Computed values

- [VF5(H2O)]- in aqueous media, spin-1/2 octahedral complex: ωB97M-V/SMD//B3LYP-D4 with no outer waters intrinsic atomic orbital charge on V 1.72 e, mean intrinsic atomic orbital charge per F ligand -0.57 e, intrinsic atomic orbital charge on the water ligand 0.15 e, intrinsic atomic orbital charge on the most positive H 0.436 e, spin population on V 0.95